Calculated properties

gas-phase reaction [InH]2 → 2 InH / a collision-limit estimate on PBE0-D3(BJ) (remark: not checked against measurements) / log10(k∞,max/s⁻¹) at 200 °C: 2.2 / log10(k∞,max/s⁻¹) at 300 °C: 4.5 / log10(k∞,max/s⁻¹) at 400 °C: 6.1
gaseous AlCl2(NH3), name: amminedichloroaluminium / ωB97M-V//ωB97X-D3(BJ) / contribution of aluminum 3s atomic orbitals to the molecular orbital holding the excess electron in the dissociated anion: 54 % / contribution of chlorine 3p atomic orbitals to the molecular orbital holding the excess electron in the dissociated anion: 23 % / contribution of aluminum 3p atomic orbitals to the molecular orbital holding the excess electron in the dissociated anion: 18 % / fraction of the fragmented anion's excess-electron orbital lying outside the occupied free-atom shells: 5 % / r.m.s. radius of the captured electron's orbital in the anion after dissociation: 2.0 Å